CCSD(T)//ωB97X-D3(BJ) gives gaseous LuMe3 (name: trimethyllutetium) (remark: not checked against measurements) a VIE of 8.61 eV, an adiabatic IP of 7.99 eV, a VEA of 0.64 eV, an adiabatic electron affinity (AEA) of 0.87 eV and a vertical detachment energy (VDE) of the anion of 0.91 eV. a mean-field microkinetic model on rev-vdW-DF2 (worse than guessing on published processes) gives thermal ALD of NiSi on Ni/Si-terminated NiSi(111) from NiCp2, then SiH4 (doses: 10 Pa for 2 s then 100 Pa for 10 s, with 5 s purges) (remark: this model missed its lab check; the model has no sink for the precursor's carbon, so any that stays limits growth; no growth of NiSi, with solid SiC favoured; that may be false, as this functional puts deposition too far uphill; not yet steady) a net growth per cycle (GPC) of Ni at 100 °C of 0.00 atoms/nm², a net growth per cycle (GPC) of Si at 100 °C of 0.00 atoms/nm², a net growth per cycle (GPC) of Ni at 200 °C of 0.00 atoms/nm² and a net growth per cycle (GPC) of Si at 200 °C of 0.00 atoms/nm². DD-r2SCAN predicts that Re on Si's site in β-Si3N4 in P63/m (net spin 0 μB at charge -3 and 1 μB at charge -4) (remark: one charge is never the lowest (negative U); an unsure charge correction; such values missed their lab check) has a Franck–Condon relaxation energy in charge state -3 after a vertical transition from charge state -4 of 1.21 eV, a S_HR in charge state -3, from the geometry of charge state -4 of 25, an effective mode energy in charge state -3, one-dimensional -3/-4 configuration coordinate of 44 meV, a Franck–Condon relaxation energy in charge state -4 after a vertical transition from charge state -3 of 1.31 eV, a S_HR in charge state -4, from the geometry of charge state -3 of 21 and an effective mode energy in charge state -4, one-dimensional -3/-4 configuration coordinate of 56 meV. LAK on r2SCAN geometries predicts that a Zn atom (bonded to 4 O; 3.47 Å from the defect) at interstitial H (charge -1; as a hydroxyl; nearest metals Zn at 2.2 Å, In at 2.5 Å, In at 2.6 Å, Ga at 2.7 Å and Zn at 2.7 Å) in amorphous In-Ga-Zn oxide (In:Ga:Zn = 2:2:1) (remark: such values missed their lab check; a learned potential made the glass; metals trap two of the electrons, and in HSE06 such forms are almost never as stable as charge +1; includes a lasting rearrangement of the glass) has an electric quadrupole interaction constant C_Q(⁶⁷Zn) of -17.6 MHz. PW6B95-D3(BJ)//ωB97X-D3(BJ) predicts that the gas-phase reaction MoO2Br2 + Si(NH2)(OSiH3)3 → MoO(NHSi(OSiH3)3)(OH)Br2 (second reactant: a molecular model of an amino group on oxide; surface modeled: silicon oxynitride) (remark: not checked against measurements; the new group bends back onto the metal, which a surface may not allow) has an enthalpy of reaction at 298 K of -16.7 kJ mol⁻¹. DD-RSH-CAM predicts that a rhenium substitutional on silicon (ReSi) in α-quartz SiO2 has a nearest-neighbor Re-O distance (charge state 0) of 1.84 angstrom, a distance of the Re atom from the lattice site, charge 0 of 0.02 angstrom, a nearest-neighbor Re-O distance (charge state -1) of 1.96 angstrom, a distance of the Re atom from the lattice site, charge -1 of 0.15 angstrom, a nearest-neighbor Re-O distance (charge state -2) of 1.84 angstrom and a distance of the Re atom from the lattice site, charge -2 of 0.75 angstrom. optB88-vdW//rev-vdW-DF2 predicts that surface-bound CH2NCH2 on PtSi (011) in the b < a < c axis setting, Si-terminated (remark: the same calculation in rev-vdW-DF2 missed its lab check) has a formation energy relative to CH4(g), NH3(g) and H2(g) of 2.10 eV. hybrid DFT (HSE06) gives the iron interstitial (Fe_i) in B4C in Cm (chemical potentials referenced to the elemental phases) (remark: a lower state may be missing; a hybrid suits this metal reservoir poorly; not checked against measurements) a formation energy (E_F = E_g/2) of 3.71 eV, an equilibrium charge state for a mid-gap Fermi level of 1 e, an energy of formation for net charge +2 with the electron chemical potential at the VBM of 1.31 eV, an energy of formation for net charge +1 with the electron chemical potential at the VBM of 1.81 eV, an energy of formation for net charge 0 with the electron chemical potential at the VBM of 3.80 eV and an energy of formation for net charge -1 with the electron chemical potential at the VBM of 6.81 eV. scalar-relativistic MP2 predicts that an isolated system of one neutral rhenium atom and one neutral bismuth atom (lowest state found, impact parameter b = 0, vs. E_cm) (remark: not checked against measurements) has a r_min at 300 eV of 1.048 angstrom. HISS + one-dimensional multiphonon theory with HSE06 coupling predicts that interstitial C in monoclinic HfO2 in P21/c (net spin 1 μB at charge +3 and 0 μB at charge +2, in a metastable form at charge +2) (remark: one charge is never the lowest (negative U); other routes probably dominate; such values missed their lab check badly, and real capture can be far faster) has a direct non-radiative multiphonon capture cross-section for electrons at 300 K, defect initially in charge state +3 of 1.7e-17 cm². r2SCAN+rVV10//rev-vdW-DF2 predicts that SiHBr adsorbed on Si-terminated C54-TiSi2(111) (remark: the same calculation in rev-vdW-DF2 missed its lab check) has a formation energy relative to SiH4(g), HBr(g) and H2(g) of -1.39 eV. r2SCAN+rVV10 predicts that a free-standing (010) film of 6 cation layers cut from antipolar orthorhombic (Pbca) Hf0.5Zr0.5O2 (indexed on a 10.0 × 5.2 × 5.1 Å cell, Hf and Zr in alternate planes, at +3% biaxial strain, bare) (remark: not checked against measurements) has a bulk stress σ_xx at the same strain (x along the 5.21 Å in-plane cell edge, tension positive) of 12.83 GPa, a transverse in-plane stress in an equally strained bulk crystal (⊥ to the cell's 5.21 Å side, tension taken as positive) of 11.96 GPa and a magnitude of the in-plane shear stress along the 5.21 Å cell edge in the bulk crystal at the same strain of 0.00 GPa. RPBE//rev-vdW-DF2 gives CH3CH2C adspecies on the Al termination of CuAl2(001) (theta phase) (remark: the same calculation in rev-vdW-DF2 missed its lab check) a formation energy relative to CH4(g) and H2(g) of 2.76 eV. r2SCAN+rVV10 gives a self-standing TiO2(100) film of 6 cationic layers derived from the bulk brookite structure (hkl in the 9.2 × 5.4 × 5.1 Å cell setting, 1 HCl/28 Å² adsorbed on each face) (remark: not checked against measurements; sensitive to the arrangement of H) an absolute electrostatic potential energy difference between the vacuum regions on either side of the slab of 0.01 eV and an ionisation energy minus that of the adsorbate-free film (taken from the bulk valence band edge, mean of both sides) of 0.47 eV. r2SCAN + Kubo-Greenwood on PBEsol geometries predicts that randomly placed Ru vacancies in Ru2Al3 in I4/mmm (3.0 per 100 lattice sites, or 8% of the Ru sites, atoms at rest, averaged over directions) (remark: not checked against measurements) has a ρ_res of 67.2 μΩ-cm and a ρ_res/c (c = defect concentration) of 22 μΩ cm per % of sites. B3LYP-D4/C-PCM gives the GeH(SiH3)(OH)-SiH3 cluster model of SiGe at the third transition state of germanium–silicon bond scission by OH⁻ in water (3 further explicit waters, etchant at 1 mol/L, associative path; at this point: H transfer) a d(Ge–Si) for the bond to the leaving group of 4.149 angstrom and an abs(ν_imag) of 1167 1/cm. DFT-PBEsol gives Cu in Fm-3m (constant hydrostatic P = 4 GPa, tension ∥ [100], other σ_ij relaxed, σ and ε referenced to the state under P alone) (remark: not checked against measurements; in r2SCAN an instability sets in before the peak) an ideal tensile strength (first maximum of the true stress) of 33.4 GPa and an engineering tensile strain at peak stress of 40 %. HISS gives an O vacancy in amorphous In-Ga-Zn oxide (In:Ga:Zn = 4:2:3) (Fermi level at the conduction band minimum, against ½O2) (remark: a learned potential made the glass; not checked against measurements) a standard deviation over samples of the lowest formation energy among all sites, charge +2 of 0.17 eV and a standard deviation over samples of the lowest formation energy among all sites, charge 0 of 0.30 eV. transition-state theory on optB88-vdW//r2SCAN+rVV10 gives (ethylcyclopentadienyl)(pyrrolyl)ruthenium adsorbed on a full inhibitor layer of aniline (bound by aniline → C6H6N* + ½ H2; 1.9 per nm²) on bare ruthenium(0001) (cell footprint 1.57 nm², gas pressure set to 10 Pa) (remark: not checked against measurements; the inhibitors move aside, over an unknown barrier; with estimated vibrations) a log10 of the fractional coverage of physisorbed or chemisorbed intact molecules in equilibrium with the gas at 250 °C, not counting reactions of 0.0. rev-vdW-DF2 predicts that Ni2H in P-3m1 (remark: not checked against measurements) has an E_form of 0.01 eV/atom. Measurements on NiH0.5 (alloy) find a formation enthalpy of -2.2 kJ/mol, or -0.0152 eV/atom (298 K, calorimetry). r2SCAN-D4//PBE0-D3(BJ) predicts that the gas-phase reaction Ba(OEt)2 → Ba(OEt) + OEt (remark: not checked against measurements) has a bond dissociation enthalpy, ΔH_298 of 368.2 kJ mol⁻¹. B2GP-PLYP-D3(BJ)//ωB97X-D3(BJ) predicts that gaseous Ni(CO)3(PH3) (name: tricarbonyl(phosphine)nickel) (remark: not checked against measurements; the double hybrid and the other functionals disagree) has a VIE of 9.96 eV and an adiabatic IP of 9.61 eV. ωB97M-V//ωB97X-D3(BJ) gives gaseous TiBr2⁻ (quartet, anion of: titanium dibromide) (remark: a ground state's spin is unsure) a doublet-state electronic energy with respect to the quartet state of -0.08 eV. HSE06 on r2SCAN geometries predicts that Mg on Si's site at the Frank partial of interstitial type in Si in Fd-3m (Burgers vector 1/3⟨111⟩, line along ⟨110⟩, fault plane (111), core structure: 5/7 ring, with every atom fourfold, one defect per 15.4 Å of line) (remark: the same calculation in r2SCAN missed its lab check) has a segregation energy to the dislocation with E_F at VBM + 0.19 eV, sign chosen so that positive means attraction of 2.80 eV and a segregation energy to the dislocation with E_F at VBM + 0.8 eV, sign chosen so that positive means attraction of 2.50 eV.